Computed values

Task: estimate the optB88-vdW//r2SCAN+rVV10 result for TaCl5 adsorbed on a full inhibitor layer of (dimethylamino)trimethylsilane (bound by SiMe3(NMe2) + H* → SiC3H9* + C2H7N; 2.8 per nm²), less one molecule per cell, on amorphous SiO2 with 4.1×10¹⁴ OH/cm² (in-plane cell area 1.45 nm²) (remark: not checked against measurements; one patch of a glass that a learned potential made; the slab has a lower form).
Answer: molecular adsorption energy (negative if bound) -0.92 eV